According to HSE06 on r²SCAN geometries, a Zn atom (bonded to 4 O; 3.88 Å from the defect) at an O vacancy (charge 0; the missing O was bonded to 1 Ga and 2 Zn; nearest metals Ga at 1.5 Å, Zn at 1.5 Å, Zn at 2.2 Å, Ga at 3.2 Å and Ga at 3.6 Å) in a-InGaZnO4 (remark: such values missed their lab check; a learned potential made the glass) has a ⁶⁷Zn C_Q of 32.2 MHz.
At the ωB97M-V//ωB97X-D3(BJ) level, the product complex of the gas-phase silylation TiF4 + SiH2Cl2 → Ti(SiHCl2)F3 + HF (singlet) (remark: not checked against measurements) shows an enthalpy change from the free reactants at 298 K of 157.5 kJ/mol.